Calculated properties

Crystal, Space group, Case, Theory, Remark, Highest optical phonon frequency at Γ [1/cm]
C2H6Zn, P21/c, at p = 8 GPa, MACE-MPA-0+D3(BJ) (machine-learned potential), doubtful: it relaxed to a cell whose proportions differ from the given one's by over 8%; without LO-TO splitting, 3070
BaAgCu2, R-3m, -, HSE06 hybrid DFT, without LO-TO splitting, 171
CsNbCl3, P63/mmc, -, MACE-MPA-0 (machine-learned potential), doubtful: it relaxed to a cell whose proportions differ from the given one's by over 8%; without LO-TO splitting, 243
BaHfAs2O8, P-3m1, -, MACE-MPA-0+D3(BJ) (machine-learned potential), without LO-TO splitting, 943
Sc4Bi2PSe, P4/mmm, -, PET-OMat-S (machine-learned potential), without LO-TO splitting, 255
C6H8N2, P21/c, -, r2SCAN+D3(BJ), without LO-TO splitting, 3141
Bi2Si2O7, C2/m, -, DFT (PBEsol), without LO-TO splitting, 1040
Ru5Ir2Ni, R-3m, -, MACE-MPA-0 (machine-learned potential), without LO-TO splitting, 332
Ta4NbC5, I4/m, -, SevenNet-l3i5 (machine-learned potential), without LO-TO splitting, 607
Fe3Cu, Pm-3m, -, r2SCAN meta-GGA, doubtful; without LO-TO splitting, 295
La5Cd2Sn, I4/mcm, -, DFT (PBEsol), without LO-TO splitting, 140
Pd2AgCu3, Fddd, -, DFT (PBEsol), without LO-TO splitting, 234
Sr2IrH5, I4mm, -, DFT-LDA, without LO-TO splitting, 1972
V3Re4Si, Pmmm, -, MACE-MPA-0 (machine-learned potential), without LO-TO splitting, 293
Ba2Cl3Br, P-3m1, -, SevenNet-0 (machine-learned potential), without LO-TO splitting, 189
Ru4Co5Ni, P-6m2, -, MACE-MPA-0 (machine-learned potential), without LO-TO splitting, 262